Formula; Symmetry; System; Functional; Remark; Result
CaZnAl; P-62m, no. 189; -; HSE06; -; density of states within about 0.2 eV of the Fermi level 0.347 states/eV per atom
Co3CuAl4; P4/mmm, no. 123; -; optPBE-vdW; -; formation energy -0.51 eV per atom
Y2Ru3Cu; R-3m, no. 166; -; MACE-MPA-0 (machine-learned potential); -; "shear modulus (Hill average) 41.86 GPa; Young's modulus (Hill average) 114.4 GPa; elastic constant C11 229.5 GPa; elastic constant C12 151.0 GPa; elastic constant C13 93.60 GPa; elastic constant C33 180.5 GPa"
BaSrPb4Te6; C2/m, no. 12; -; r2SCAN+rVV10+SOC; -; computed band gap 0.73 eV
Hg4ZnSe2Te3; R3m; -; HSE06; -; volume 31.7 Å³ per atom
Mg4ZnS2TeSe2; Cm, no. 8; -; PBEsol; -; volume 25.0 Å³ per atom
Na3LiH4Se4; P1, no. 1; -; r2SCAN; -; formation energy -0.70 eV per atom
Pb2SnSeTe2; C2, no. 5; -; HSE06; -; volume 32.2 Å³ per atom
Ba4SeTe3; Cmmm; -; SevenNet-l3i5 (machine-learned potential); -; lowest optical phonon at the zone centre (negative if imaginary) 27.95 cm⁻¹
Ca3MgAsSe2Cl; Immm, no. 71; -; PBEsol; -; bulk modulus 49 GPa
Ta3Fe3Ni3AlGa2; Imm2, no. 44; -; PBEsol+DMFT; -; "largest lasting moment of a d shell in the paramagnet 0.832 μB; largest instantaneous moment of a d shell 1.832 μB; mass enhancement of the quasiparticles 1.891"
NaBiF4; P4/mmm, no. 123; -; PBEsol; doubtful; lowest optical phonon at the zone centre (negative if imaginary) 103.7 cm⁻¹
LaYO3; R-3; -; r2SCAN; -; "lowest optical phonon at the zone centre (negative if imaginary) 122.4 cm⁻¹; mean electronic relative permittivity 4.058; long-wavelength refractive index (mean over directions) 2.014; birefringence (extraordinary less ordinary index) -0.045"
Cd3ZnSeTe3; R3m, no. 160; -; PBEsol; -; computed band gap 0.38 eV
Ba2Lu2O5; P4/mmm, no. 123; under 12 GPa; PBEsol; -; "lowest optical phonon at the zone centre (negative if imaginary) 62.55 cm⁻¹; mean electronic relative permittivity 4.676; long-wavelength refractive index (mean over directions) 2.162; birefringence (extraordinary less ordinary index) 0.057"
FeCu2Zn4; I4/mmm; -; r2SCAN; -; "density of states within about 0.2 eV of the Fermi level 0.482 states/eV per atom; spin polarisation near the Fermi level -34.32 %; largest spin moment on one atom 2.672 μB"